Calculated properties

MnS<sub>2</sub> (space group Pnnm), uniaxial [100] strain of -0.75%
functional: DFT (PBEsol)
net magnetization: 0.00 Bohr magnetons per atom

MnLiO<sub>2</sub> (space group P2/c), under +4.5% shear between [001] and [010]
functional: rSCAN
net magnetization: 0.00 Bohr magnetons per atom

FeAgLiTe<sub>2</sub> (space group C2/m)
functional: RPBE
remark: not the ground state
net magnetization: 0.64 Bohr magnetons per atom

bcc Fe, uniaxial [001] strain of -2.4%
functional: DFT-LDA
net magnetization: 2.10 Bohr magnetons per atom
lab value: unstrained Fe (Im-3m): saturation moment per atom 2.22 μB (from saturation magnetisation)

CoMn<sub>4</sub>Li<sub>7</sub>O<sub>12</sub> (space group C2), +1% (001) biaxial strain
functional: DFT (PBEsol)
remark: not the ground state
net magnetization: 0.58 Bohr magnetons per atom

Cu<sub>2</sub>Ir<sub>2</sub>RhCo (space group Pmm2)
functional: DFT (PBEsol)
net magnetization: 0.35 Bohr magnetons per atom

IrCo (space group P63/mmc), +2.4% biaxial strain in the (0001) plane
functional: DFT-LDA
remark: not the ground state
net magnetization: 0.78 Bohr magnetons per atom

Ni<sub>2</sub>CoFe<sub>2</sub> (space group I4mm), uniaxial [001] strain of -2.4%
functional: DFT (PBEsol)
net magnetization: 1.51 Bohr magnetons per atom

MnTaP (space group P4/nmm)
functional: AM05
net magnetization: 0.51 Bohr magnetons per atom

Fe<sub>3</sub>Mn (space group P4/mmm)
functional: rSCAN
net magnetization: 1.90 Bohr magnetons per atom

ZrVS4 (space group P-6m2), on the lattice of ZrMoS4
functional: vdW-DF
remark: doubtful
net magnetization: 0.16 Bohr magnetons per atom

CuGaCr2Se6 (space group R3), -0.5% uniaxial strain along [0001]
functional: DFT-LDA
net magnetization: 0.43 Bohr magnetons per atom

NiCo (space group R-3m)
functional: DFT (PBEsol)
net magnetization: 1.12 Bohr magnetons per atom
lab value: Co0.5Ni0.5 (alloy, fcc, Fm-3m): saturation moment per atom 1.173 μB (298 K)

MnCaLiF<sub>6</sub> (space group Cc)
functional: PBE+U
net magnetization: 0.44 Bohr magnetons per atom

ZrTa2Fe (space group P4/mmm)
functional: DFT (PBE)
net magnetization: 0.16 Bohr magnetons per atom

Mn3Ni2AgP3 (space group Amm2)
functional: DFT (PBEsol)
net magnetization: 0.71 Bohr magnetons per atom